Si [Fd$\bar{3}$m, no. 227] (pure shear stress on the (001) plane in the [100] direction) was studied in r2SCAN (remark: past the first instability in r2SCAN), where its shortest Si–Si bond length at peak stress among bonds present in the unstrained crystal equals 2.31 Å and its max. Si-Si interatomic distance at max. stress (zero-strain neighbor list) equals 2.43 Å.

the symmetric tilt grain boundary (301)[010] of C11b-type WSi$_{2}$ was studied in r2SCAN, where its min. Si-Si interatomic distance, d$_{min}$ equals 2.22 Å, its min. Si-W interatomic distance, d$_{min}$ equals 2.40 Å and its min. W-W interatomic distance, d$_{min}$ equals 3.01 Å.

Within r2SCAN, the (120) twin boundary in C54 TiSi2 (with a the shortest axis and c the longest) (remark: a lower structure may exist) is found to have a min. Si-Si interatomic distance, d$_{min}$ of 2.32 Å, a min. Si-Ti interatomic distance, d$_{min}$ of 2.41 Å and a min. Ti-Ti interatomic distance, d$_{min}$ of 2.95 Å.

Within r2SCAN, CoSi$_{2}$ [Fm$\bar{3}$m, no. 225] (fluorite phase, relaxed tensile test along [111], constant confining pressure of 4 GPa, σ and ε referenced to the hydrostatically compressed crystal) (remark: the structure may change to another form before the highest stress; past the first instability in r2SCAN) is found to have a shortest Si–Si bond length at peak stress among bonds present in the unstrained crystal of 2.5 Å, a max. Si-Si interatomic distance at max. stress (zero-strain neighbor list) of 3.24 Å, a min. Co-Si distance at max. stress (neighbors defined at zero strain) of 2.37 Å and a max. Co-Si interatomic distance at max. stress (zero-strain neighbor list) of 2.77 Å.